Simulation summary

Task: estimate the r2SCAN result for Ba<sub>6</sub>AgAu in R-3 (remark: metallic, and in good metals electrons carry most of the heat).
Answer: Pugh's ratio B/G 1.77, v<sub>l</sub> 2.20 km/s, shear sound velocity 1.25 km/s, average elastic wave velocity v<sub>m</sub> 1.39 km/s, θ<sub>Debye</sub> 109 K and minimum phonon thermal conductivity 0.18 W/(m·K)

Q: What does r2SCAN+rVV10 give for RbTlCuCl<sub>4</sub> in P2<sub>1</sub>/m?
A: The formation energy is -1.32 eV per atom.

Q: What does r2SCAN+rVV10 give for B1 LaSb?
A: The intensity reflection coefficient at 450 nm is 38 %, the intensity reflection coefficient at 550 nm is 37 %, the intensity reflection coefficient at 633 nm is 35 % and the intensity reflection coefficient at 650 nm is 35 %.

Q: What does r2SCAN+U give for orthorhombic In2UMoO8 in Cmmm?
A: The distance to the convex hull is 57 meV/atom and the density is 7.34 g cm⁻³.